Formula	Space group	System	Method	Result
InHCl	I4/mmm	under 2 GPa pressure	HISS	volume 22.1 Å³/atom
IrPt2Ag	Pmmm	-	vdW-DF-cx	density of states within about 0.2 eV of the Fermi level 1.245 states/eV per atom; mean Fermi velocity 2.647 10⁵ m/s; shear modulus (Hill average) 81.20 GPa; Young's modulus (Hill average) 218.8 GPa; Poisson's ratio (Hill average) 0.347; longitudinal speed of sound in a polycrystal 4.298 km/s
Ta2O5	Pmmn	+1.5% uniaxial strain along [010]	r²SCAN	energy relative to the unstrained cell 2.397 meV/atom; uniaxial stress, positive in tension 3.679 GPa
Li3Ti3Ir3SnSi2	Imm2	+2.25% biaxial strain in the (100) plane	r²SCAN	lowest optical phonon at the zone centre (negative if imaginary) 98.45 cm⁻¹